First-principles data

LDA gives Co-substituted Pbca HfO2 (antipolar orthorhombic), Co/(all cations) = 6.25%, compensating O vacancy site fraction = 3.12% (fully relaxed, single Hf30Co2O62 SQS) (remark: not checked against measurements) a shortest lattice parameter of the pseudocubic cell of 4.936 angstrom, a median of the three pseudocubic lattice parameters of 5.016 angstrom and a longest pseudocubic lattice constant of 5.163 angstrom.